{"formula": "Cd2In2AlGaO8", "sg": "R3m", "xc": "PBEsol", "polycrystalline shear modulus in the Voigt-Reuss-Hill approximation [GPa]": 37.64, "VRH-averaged elastic modulus E [GPa]": 104.7, "elastic modulus C11 [GPa]": 212.4, "elastic modulus C12 [GPa]": 121.9, "elastic modulus C13 [GPa]": 124.8, "elastic modulus C33 [GPa]": 272.8}
{"formula": "Si6ON7", "sg": "P1", "case": "far configuration", "xc": "PBE+D3", "computed max. energy gap near EF [eV]": 3.162, "computed HOMO-LUMO gap [eV]": 3.162}
{"formula": "In2Ga4N3As3", "sg": "P3m1", "case": "V_Ga⁰ center (site 4 of 4), vs. pure elements, 36 atoms/cell", "xc": "PBE", "E_form [eV]": 1.86}
{"formula": "bridgmanite (MgSiO3)", "xc": "HSE06@PBE", "computed Eg (direct) [eV]": 8.180, "experiment": "MgSiO3 (enstatite, Pbca): band gap = 8.8 eV (300 K, normal-incidence specular reflectance)"}
{"formula": "NaLaO2(110) surface", "sg": "I4_1/amd", "case": "film thickness 6.8 Å", "xc": "HSEsol", "IP [eV]": 4.63}
{"formula": "Hf3ZrO8", "sg": "I-42m", "xc": "SevenNet-0 (machine-learned potential)", "formation energy referenced to the P42/nmc phases of ZrO2 and HfO2 [meV/atom]": -0.703}
{"formula": "ordered PtGe0.5Si0.5", "sg": "Pmn2_1", "xc": "PBEsol", "V/N [Å^3/atom]": 15.5}
{"formula": "Hf2Ti3N5", "sg": "Immm", "case": "(001) surface, 15.3 Å film", "xc": "PBE", "remark": "doubtful: it includes the strain energy of another functional's geometry", "surface energy γ [J/m^2]": 2.87}
{"formula": "LiH2N", "sg": "C2", "case": "V_Li⁰ center (14-fold site), vs. pure elements, 32 atoms/cell", "xc": "PET-OMat-S+D3(BJ) (machine-learned potential)", "E_form [eV]": 3.22}
{"formula": "InB5N6", "sg": "Cm", "case": "C_N center (site 4 of 4), 5.56% C substitution", "xc": "HSE06@PBE", "remark": "doubtful", "computed max. energy gap near EF [eV]": 1.423}
{"formula": "TaNbAsP", "sg": "Imm2", "xc": "PET-OMat-S (machine-learned potential)", "remark": "without LO-TO splitting", "top zone-centre optical mode [cm-1]": 368}
{"formula": "ZrOsP", "sg": "P31m", "case": "As substituting for P (next to 6 Os and 3 Zr), 1 in 9", "xc": "LDA", "remark": "doubtful: the average over energy may be far from the value at the Fermi level itself, and can even change the other way", "density of states within about 0.4 eV of the Fermi energy [states/eV per atom]": 0.472}
{"formula": "Ti2CN", "sg": "R-3m", "case": "Mo substituting for Ti, 7.14% Mo", "xc": "PBEsol", "unit cell dimension a [Å]": 3.005, "lattice parameter c [Å]": 14.77, "average bond length at the dopant site (6 nearest neighbors) [Å]": 2.151, "volume change per atom [%]": 0.288}
{"formula": "LiSbF2Br2", "sg": "Pmn21", "case": "(100) surface, 7.8 Å film", "xc": "PBEsol", "E_vac − E_CBM [eV]": 3.59}
{"formula": "Sc4AlRu3", "sg": "Im-3m", "xc": "PBEsol", "longitudinal sound velocity vl (polycrystalline) [km/s]": 5.837, "transverse wave speed cT in a polycrystalline solid [km/s]": 3.083, "Debye temperature from elastic wave velocities [K]": 402.9}
{"formula": "C54 TiSi2", "sg": "Fddd", "case": "(001) surface, 4.3 Å film", "xc": "WC", "density of states within about 0.2 eV of the Fermi energy [states/eV per atom]": 0.780}